We ran r2SCAN meta-GGA on Al<sub>5</sub>CuRh<sub>4</sub> (P-6m2) and found that its DOS within ~0.2 eV of E<sub>F</sub> is 0.583 states/eV per atom. We ran TM on Al<sub>4</sub>SrBa (Imm2) and found that its DOS within ~0.2 eV of E<sub>F</sub> is 0.173 states/eV per atom. We ran DFT-LDA on AlZn<sub>2</sub>Ca (R-3m) (in the CaCu<sub>2</sub>Al lattice) and found that its DOS within ~0.2 eV of E<sub>F</sub> is 0.447 states/eV per atom and its avg. Fermi velocity v<sub>F</sub> is 6.869 10⁵ m/s. We ran HISS on Cu<sub>2</sub>AgMg (P4/mmm) and found that its DOS within ~0.2 eV of E<sub>F</sub> is 0.222 states/eV per atom and its avg. Fermi velocity v<sub>F</sub> is 14.16 10⁵ m/s. We ran HISS on Hf2MoPd (P4/mmm) and found that its DOS within ~0.2 eV of E<sub>F</sub> is 0.474 states/eV per atom and its avg. Fermi velocity v<sub>F</sub> is 5.581 10⁵ m/s. When ZnBa<sub>2</sub>SbO<sub>6</sub> (Fm-3m) is calculated with vdW-DF2, the DOS within ~0.2 eV of E<sub>F</sub> is 0.929 states/eV per atom, the isotropic shear modulus μ (Hill approximation) is 33.50 GPa, the Hill Young's modulus E<sub>H</sub> is 90.46 GPa, the elastic stiffness c11 is 122.1 GPa, the elastic stiffness c12 is 89.87 GPa and the elastic stiffness c44 is 54.43 GPa. When Ni<sub>2</sub>ScSi<sub>2</sub> (I4/mmm) is calculated with HSE06 hybrid DFT, the DOS within ~0.2 eV of E<sub>F</sub> is 0.447 states/eV per atom. When GaInSbP (P4/nmm) (in the InGaSbAs lattice) is calculated with HSE06 hybrid DFT (remark: doubtful), the DOS within ~0.2 eV of E<sub>F</sub> is 0.343 states/eV per atom.